Simulation summary

TaTiN (001) [P4/nmm] was studied in DFT-r2SCAN (remark: on (001), O next to Ti, H to N), where its adsorption energy ΔE_ads of H2O dissociated into neighboring fragments, calculated with r2SCAN equals -0.29 eV. Within DFT-r2SCAN, Ta4GeB (102) [P4/mcc] (remark: on (102), next to Ta) is found to have an adsorption energy ΔE_ads of H2O dissociated into neighboring fragments, calculated with r2SCAN of -3.67 eV. Within DFT-r2SCAN, InRhSb (111) [F-43m] (remark: on the In side of (111), O next to In and Rh, H to Rh) is found to have an adsorption energy ΔE_ads of H2O dissociated into neighboring fragments, calculated with r2SCAN of -0.39 eV. Hf2N (111) [P42/mnm] was studied in DFT-r2SCAN (remark: on the N side of (111), O next to Hf, H to N), where its adsorption energy ΔE_ads of H2O dissociated into neighboring fragments, calculated with r2SCAN equals -2.39 eV. Ga3Ti5Mg (10-10) [P63/mcm] was studied in DFT-r2SCAN (remark: on the Ti2Ga side of (10−10), O next to Ti, H to Ga and Ti), where its adsorption energy ΔE_ads of H2O dissociated into neighboring fragments, calculated with r2SCAN equals -2.59 eV. Within DFT-r2SCAN, the (101) surface of TiNiSi-type LaPtSn [Pnma] (remark: on (101), O next to La, H to Pt) is found to have an adsorption energy ΔE_ads of H2O dissociated into neighboring fragments, calculated with r2SCAN of -1.71 eV. TiZr4HfSi4 (121) [P4/m] was studied in DFT-r2SCAN (remark: on (121), O next to Hf and Zr, H to Ti and Zr), where its adsorption energy ΔE_ads of H2O dissociated into neighboring fragments, calculated with r2SCAN equals -3.56 eV. Within DFT-r2SCAN, Ga2RuNp (112) [Cmcm] (remark: on (112), O next to Np, H to Ru) is found to have an adsorption energy ΔE_ads of H2O dissociated into neighboring fragments, calculated with r2SCAN of -1.34 eV. Within DFT-r2SCAN, ordered Hf0.5Ti0.5N (001) [P4/mmm] (remark: on the TiN side of (001), O next to Ti, H to N) is found to have an adsorption energy ΔE_ads of H2O dissociated into neighboring fragments, calculated with r2SCAN of -1.07 eV. Tl3Dy (111) [Pm-3m] was studied in DFT-r2SCAN (remark: on (111), next to Dy), where its adsorption energy ΔE_ads of H2O dissociated into neighboring fragments, calculated with r2SCAN equals -0.95 eV. RuNiLu (011) [Imma] was studied in DFT-r2SCAN (remark: on (011), next to Lu and Ni), where its adsorption energy ΔE_ads of H2O dissociated into neighboring fragments, calculated with r2SCAN equals -2.82 eV. Zr4MgN5 (001) [I4/m] was studied in DFT-r2SCAN (remark: on (001), O next to Zr, H to N), where its adsorption energy ΔE_ads of H2O dissociated into neighboring fragments, calculated with r2SCAN equals -0.98 eV. Ru2LiB2 (100) [Cmmm] was studied in DFT-r2SCAN (remark: on (100), next to Ru), where its adsorption energy ΔE_ads of H2O dissociated into neighboring fragments, calculated with r2SCAN equals -2.72 eV. Hf3CaN4 (0001) [P63/mmc] was studied in DFT-r2SCAN (remark: on (0001), next to Ca), where its adsorption energy ΔE_ads of H2O dissociated into neighboring fragments, calculated with r2SCAN equals -3.63 eV. NiCo4Zr5 (001) [P4/mmm] was studied in DFT-r2SCAN (remark: on the Zr side of (001), next to Zr), where its adsorption energy ΔE_ads of H2O dissociated into neighboring fragments, calculated with r2SCAN equals -3.24 eV. Ni5Co4 (301) [I4/mmm] was studied in DFT-r2SCAN (remark: on (301), O next to Co and Ni, H to Co), where its adsorption energy ΔE_ads of H2O dissociated into neighboring fragments, calculated with r2SCAN equals -1.10 eV. Within DFT-r2SCAN, Zr4HfN4 (001) [I4/m] (remark: on (001), O next to Zr, H to Hf and Zr) is found to have an adsorption energy ΔE_ads of H2O dissociated into neighboring fragments, calculated with r2SCAN of -2.45 eV. Al2Ru2LaB (001) [P4/mmm] was studied in DFT-r2SCAN (remark: on the La side of (001), O next to La, H to Al and La), where its adsorption energy ΔE_ads of H2O dissociated into neighboring fragments, calculated with r2SCAN equals -2.39 eV. Within DFT-r2SCAN, TiGe (210) [Pnma] (remark: on (210), O next to Ti, H to Ge) is found to have an adsorption energy ΔE_ads of H2O dissociated into neighboring fragments, calculated with r2SCAN of -0.42 eV. PtNi4Np (111) [F-43m] was studied in DFT-r2SCAN (remark: on the Np side of (111), O next to Np, H to Ni), where its adsorption energy ΔE_ads of H2O dissociated into neighboring fragments, calculated with r2SCAN equals -1.76 eV. Within DFT-r2SCAN, B2 OsTi (110) [Pm-3m] (remark: on (110), next to Os and Ti) is found to have an adsorption energy ΔE_ads of H2O dissociated into neighboring fragments, calculated with r2SCAN of -3.03 eV. The (100) surface of Ti3Ta2MoB4 [Amm2] was studied in DFT-r2SCAN (remark: on the TiTa2Mo side of (100), O next to Ta and Ti, H to Mo and Ta), where its adsorption energy ΔE_ads of H2O dissociated into neighboring fragments, calculated with r2SCAN equals -3.45 eV. RuNb2Ta2 (110) [I4/mmm] was studied in DFT-r2SCAN (remark: on (110), next to Nb and Ta), where its adsorption energy ΔE_ads of H2O dissociated into neighboring fragments, calculated with r2SCAN equals -2.83 eV. Within DFT-r2SCAN, Ti2Hf (10-11) [P6/mmm] (remark: on (10−11), next to Hf and Ti) is found to have an adsorption energy ΔE_ads of H2O dissociated into neighboring fragments, calculated with r2SCAN of -3.55 eV.